First-principles data

Q: What does r²SCAN give for the (211) surface of HfO2 in Pbca?
A: The specific surface energy is 1.32 J m⁻².

Task: estimate the r²SCAN result for the Nb₃Na₂O₆ (0001) surface in P6₃/mcm.
Answer: specific surface energy 0.75 J m⁻²

Task: estimate the r²SCAN result for the beta-silver aluminate (210) surface (remark: may be polar).
Answer: specific surface energy 1.32 J m⁻²

Task: estimate the r2SCAN+rVV10 result for the Sc₂TeSe₂ (0001) surface in R3̄m.
Answer: specific surface energy 0.14 J m⁻²

Q: What does r²SCAN give for the Zr₃N₂ (112̄6) surface in R3̄c?
A: The specific surface energy is 2.18 J m⁻².

Q: What does r2SCAN+rVV10 give for the (010) surface of Sr2BiAlS5 in Pnma?
A: The specific surface energy is 0.52 J m⁻².

Task: estimate the r²SCAN result for the (221) surface of Y3GaO6 in Cmc21 (remark: may be polar).
Answer: specific surface energy 1.26 J m⁻²

Task: estimate the r²SCAN result for the Ti₂ThCu₂O₇ (113) surface in P4₂2₁2.
Answer: specific surface energy 0.96 J m⁻²

Task: estimate the r2SCAN+rVV10 result for the (130) surface of BiMnSbSeS3 in Cmc21.
Answer: specific surface energy 0.49 J m⁻²

Task: estimate the r2SCAN+rVV10 result for the Na₃SbO (131) surface in Cmc2₁ (remark: may be polar).
Answer: specific surface energy 0.46 J m⁻²

Task: estimate the r²SCAN result for the Zn₂HgSi₃As₆ (310) surface in Pna2₁.
Answer: specific surface energy 0.61 J m⁻²

Task: estimate the r²SCAN result for the (11-20) surface of Li4Zn3S5 in R3m.
Answer: specific surface energy 0.51 J m⁻²